Calculated properties

NZP-type NaZr2(AsO4)3 was studied in DFT-r2SCAN, where its calculated electronic band gap equals 4.74 eV.
Within DFT-r2SCAN, the (20-23) surface of hexagonal Mg-Zr-Rh compound MgZrRh2 in P6_3/mmc is found to have an E_surf of 1.64 J/m2.
orthorhombic Ag2O3 (silver oxide) in Fdd2 was studied in DFT-r2SCAN, where its D_calc equals 7.00 g/cm³, its E_hull (compound itself excluded from the hull) equals 86 meV per atom and its cohesive energy of the solid equals 2.90 eV/atom. When it is measured, the density is 7.084 g/cm³.
Hf2Ti in P63/mmc was studied in DFT-r2SCAN, where its ΔHf equals 0.01 eV/atom.
Hf8CdAl2PbN5 in P3m1 was studied in DFT-PBEsol, where its D_calc equals 11.89 g/cm³, its E_hull (compound itself excluded from the hull) equals 23 meV per atom and its total DOS at the Fermi energy equals 0.26 per eV per atom.
The (010) surface of triclinic Cu3TiO4 (copper titanium oxide) in P-1 (on: cation) was studied in r²SCAN+U, where its ΔE_ads(CO) at a metal/metalloid cation site equals -0.84 eV, its ΔE_ads(H2O) at a metal/metalloid cation site equals -0.90 eV and its E_ads(CO) − E_ads(H2O) on a metal or metalloid ion equals 0.06 eV.
RbF·H2O in C2/m was studied in DFT-r2SCAN, where its magnetic moment equals 0.00 μ_B/atom.
rock-salt BaO in Fm-3m was studied in r²SCAN0, where its atomic volume equals 21.0 A^3/atom.